First-principles data

| Compound | Symmetry | Method | DOS near E_F (about ±0.2 eV) [states/eV per atom] | Spin polarisation in the vicinity of the Fermi level [%] |
|---|---|---|---|---|
| MnFeNiGa | F-43m | hybrid DFT (HSE06) | 0.860 | -70.51 |